Calculated properties

Formula	Symmetry	Case	Functional	Remark	Result
α-Al$_2$O$_3$	#167	$\mathrm{Ir_{Al}}$, charge -3, spin 1/2, about C1 symmetry, nucleus: Al with 6 O at 1.89 to 2.08 Å, 2.56 Å from the atom with the most spin	hybrid DFT (HSE06)	this charge is never the stable one	e²qQ/h of ²⁷Al 3.78 MHz; EFG asymmetry (V$_{xx}$ − V$_{yy}$)/V$_{zz}$ 0.48; integrated spin magnetization in the atom's Voronoi volume 0.036 electrons; site-projected net spin of s character (PAW sphere) 0.003 electrons; net p-electron spin within the atom's projector augmented-wave sphere 0.006 electrons; atomic d spin population ρ$_d$ (PAW sphere) 0.005 electrons
wurtzite AlN	-	$\mathrm{B_{Al}}$-$\mathrm{Vac_{N}}$ associate, charge 0, spin 1/2, about Cs symmetry, nucleus: Al with 3 N at 1.90 to 1.92 Å, 3.34 Å from the atom with the most spin, mean of 2 alike	PBEsol on HSE06 geometries	-	e²qQ/h of ²⁷Al 5.94 MHz; integrated spin magnetization in the atom's Voronoi volume 0.053 electrons